Computed values

Si2H6* dissociation to SiH3SiH2* + H* on O/Mo(110) with 8.0 O atoms/nm², A = 1.12 nm² by r²SCAN+rVV10//rev-vdW-DF2 (remark: the same calculation in rev-vdW-DF2 missed its lab check on clean surfaces' barriers; the layer rearranges into a higher form than its reference, and a lower one may exist; an adsorbate has partly split) → reverse activation barrier from the separately adsorbed products 0.36 eV